DFT results

ordered Hf0.75Ti0.25Se2 (space group C2/m, no. 12); PBE+D3(BJ); E_form -1.27 eV/atom
HfSSeSnTe2, 2D sheet; PW91 (remark: doubtful: it includes the strain energy of another functional's geometry); E_form -0.62 eV/atom
ordered PbHf0.5Zr0.5O3 (space group P4/mmm, no. 123); DFT-PBEsol; E_form -2.58 eV/atom
ordered Hf0.8Zr0.2S2 (space group C2/m, no. 12); PBE+D3(BJ); E_form -1.70 eV/atom
Al6GaBAs8 (space group P3m1); DFT-PBE; E_form -0.31 eV/atom
CuNbO3 (space group R-3c, no. 167); DFT-PBE (remark: doubtful: it includes the strain energy of another functional's geometry); E_form -1.86 eV/atom
Pb3SiSn4 (space group Cm, no. 8); vdW-DF-C09; E_form 0.24 eV/atom
AlAs3GaIn (space group Imm2, no. 44); r²SCAN+D3(BJ); E_form -0.45 eV/atom